First-principles data

At the r2SCAN+D3(BJ) level, monoclinic Al2ClITe2 (Cm) shows a unit-cell edge length a of 15.82 Å, a unit cell dimension b of 4.085 Å and a c lattice constant of 6.448 Å. According to LDA, a neutral S interstitial in HgSnS (P-1) (36-atom cell, from the pure elements) (remark: doubtful: it includes the strain energy of another functional's geometry) has a defect formation enthalpy ΔH_f of -0.8 eV. At the BLYP level, a (100)-oriented surface of monoclinic Co2Pt (C2/m) (15.4 Å film) shows a net magnetic moment μ of 1.3 μ_B/atom. At the r2SCAN level, Cu substituting for Nb in NbIr3 (Pm-3m) (1 in 8) shows a density of states N(E) averaged over approximately E_F ± 0.4 eV of 0.549 states/eV per atom. At the PBEsol level, neutral Y_Zn in monoclinic Si4Y3Zn2 (C2/m) (27-atom cell, from the pure elements) shows a defect formation enthalpy ΔH_f of 3.1 eV. At the B1WC level, Zn4As5P3 (P1) shows a median optical transition energy of 4.979 eV. According to PBEsol, Sb_Te (site 1 of 5) in monoclinic Cd4STe5Zn2 (Cm) (1 in 15) has a substitution energy of 1.6 eV. According to WC, monoclinic BBiS4Sr (C2/m) has a directionally averaged hole effective mass (harmonic mean) of 0.622 m₀. According to r2SCAN-L, Hg_Cd (site 5 of 6) in orthorhombic Cd2SSe (Pmm2) (1 in 16) (remark: doubtful: it includes the strain energy of another functional's geometry) has a substitution energy of 1.2 eV. At the r2SCAN level, orthorhombic CdGeLi2S4 (Fmm2) (remark: doubtful) shows a directionally averaged hole effective mass (harmonic mean) of 0.895 m₀. At the PBEsol level, Y_Hf (14-fold site) in hexagonal Al3Hf4 (P6/mmm) (under +3% of biaxial strain in the (0001) plane, 6.25% Y) shows a unit-cell edge length a of 5.466 Å, a c lattice constant of 5.301 Å, a ⟨d_NN⟩ (dopant site, 2-fold coordination) of 2.695 Å and a volume change per atom of 0.404 %. At the PBEsol level, orthorhombic Cr3Nb6V2Zr (Cmmm) shows a D_calc of 8.109 g/cm3, an average nearest-neighbor distance ⟨d_NN⟩ of 2.658 Å, a unit-cell edge length a of 4.363 Å, a unit cell dimension b of 13.31 Å, a c lattice constant of 6.393 Å and an average distance between V and its 8 nearest neighbours of 2.762 Å. At the r2SCAN level, C_N in anti-rutile dititanium nitride (1 in 8) shows a density of states N(E) averaged over approximately E_F ± 0.4 eV of 0.478 states/eV per atom. According to HSE06, a (100)-oriented surface of tetragonal LaPSc (I4/mmm) (4.2 Å film) has a computed band gap of 0.0 eV. According to HLE17, neutral V_Bi (11-fold site) in orthorhombic Bi3Mg8Pt2 (Cmmm) (26-atom cell) has a density of states N(E) averaged over approximately E_F ± 0.4 eV of 0.328 states/eV per atom. At the HSE12 level, tetragonal AlCuSSe (P-4) shows a computed band gap of 3.2 eV. According to HISS, Ca2LaYGa4Si2Ge2 (C2/m) has a density of states N(E) averaged over approximately E_F ± 0.4 eV of 0.287 states/eV per atom and a mixing enthalpy with respect to C2/m Ca2LaYGa4Si4 and C2/m Ca2LaYGa4Ge4 of 4.154 meV atom⁻¹. At the PBEsol level, tetragonal Hg2In3Li3Se8 (P-4) shows a cell volume per atom of 27 Å³ per atom. According to PBEsol, monoclinic Ga4InN3PSb (Cm) has a density of states N(E) averaged over approximately E_F ± 0.4 eV of 0.149 states/eV per atom. According to r2SCAN50, Re substituting for Zr (4-fold site) in Zr3GeO8 (I-42m) (1 in 12) has a computed energy of the lowest unoccupied state relative to the highest occupied state of 5.432 eV, a total spin moment per cell of 1 μB and a largest local spin magnetic moment μ_spin of 0.603 μB. According to r2SCAN, a (110)-oriented surface of cubic Br6Fr2Nb (Fm-3m) (15.2 Å film) has a vacuum work function of 4.3 eV. At the r2SCAN level, a (100)-oriented surface of orthorhombic Hg2SeTe (Pmn2_1) (6.7 Å film) shows an ionization potential of 5.3 eV. According to HSE06, Sc2Ru4GaAl (P4/mmm) has a density of states N(E) averaged over approximately E_F ± 0.4 eV of 0.718 states/eV per atom. According to HSE03, the (110) surface of Ir4Ni5 (I4/mmm) (16.5 Å film) has a vacuum work function of 5.2 eV. At the optB88-vdW level, tetragonal AsNbSc (P4/nmm) shows a density of states N(E) averaged over approximately E_F ± 0.4 eV of 0.670 states/eV per atom. According to LDA, monoclinic Cd4Mg2S4SeTe (Cm) has a directionally averaged hole effective mass (harmonic mean) of 0.326 m₀. At the r2SCAN+SOC level, Ta_Zr in tetragonal Ga3NbZr4 (I4/mcm) (6.25% Ta) shows a density of states N(E) averaged over approximately E_F ± 0.4 eV of 0.878 states/eV per atom. According to rev-vdW-DF2, monoclinic Ca4Cl4O3S (C2) has a conduction-band effective mass of 1.10 m₀. According to HISS, neutral Ga_Ti in cubic GaTi3 (Pm-3n) (32-atom cell) has a density of states N(E) averaged over approximately E_F ± 0.4 eV of 0.786 states/eV per atom. At the r2SCAN level, tetragonal Pd6ScZr (P4/mmm) shows a unit-cell edge length a of 3.992 Å and a c lattice constant of 7.975 Å. At the r2SCAN+D3(BJ) level, a neutral Al-on-As antisite (site 2 of 4) in Ga2Al3PAs4 (Imm2) (30-atom cell) (remark: doubtful: the moment doesn't fit the electron count, so bands are partly filled on this k-mesh) shows a total spin moment per cell of 0.925 μB and a largest local spin magnetic moment μ_spin of 0.135 μB. According to PET-OMat-S (machine-learned potential), a (11-20)-oriented surface of rhombohedral Mg4Se5Zn (R3m) (8.3 Å film) has a surface formation energy of 0.4 J/m^2.